Computed values

tetragonal Hg<sub>3</sub>SeTe<sub>2</sub> [I-4m2], As<sub>Se</sub> defect, substituted fraction x = 1/5
functional: PBE0
remark: doubtful
cell spin magnetic moment: 2.998 Bohr magnetons

Mo4S3Se4Te [P3m1], neutral S vacancy (site 1 of 3), 48-atom cell
functional: HSE06
remark: doubtful
cell spin magnetic moment: 0.500 Bohr magnetons
largest local magnetic moment (spin contribution): 0.205 Bohr magnetons